Q: What does HSE06@PBE give for KLaSn2O6 (P4/mmm)?
A: The computed VBM–CBM gap is 3.2 eV.

Q: What does HSE06 hybrid DFT give for trigonal cadmium sulfide (P3m1)?
A: The computed VBM–CBM gap is 2.2 eV.
When CdS (wurtzite, zincblende) is measured, the band gap is 2.42 eV (300 K, direct).

Task: estimate the r2SCANh result for trigonal ZrP2O6H2 (P-3m1) ((0001) plane strained biaxially by +1.6%, remaining dimensions unchanged).
Answer: computed VBM–CBM gap 5.7 eV

Task: estimate the SCAN result for orthorhombic Cs2GeClBr3 (Immm) ((001) in-plane biaxial strain of -2%).
Answer: computed VBM–CBM gap 1.4 eV